Simulation summary

## tetragonal In2PN (space group P-4m2, #115)
PBE results
energy of mixing from InP and InN in the F-43m structure: 144.6 meV/atom